Calculated properties

Compound	Space group	System	Functional	Remark	Result
tetragonal Sc5OsPd4	P4/mmm	-	PBEsol	without LO-TO splitting	highest phonon wavenumber at q = 0 (without LO–TO splitting) 318 cm-1
tetragonal Cr2N	P4_2/mnm	-	mBEEF	-	near-Fermi-level density of states (DOS, window half-width ≈ 0.2 eV) 1.102 states/eV per atom
CoPtPdSi3	P4mm	at 20 GPa	LDA	-	near-Fermi-level density of states (DOS, window half-width ≈ 0.2 eV) 0.460 states/eV per atom
hexagonal TlHgNO3Cl2	P6_3/mmc	-	SevenNet-l3i5 (machine-learned potential)	-	bulk modulus 12 GPa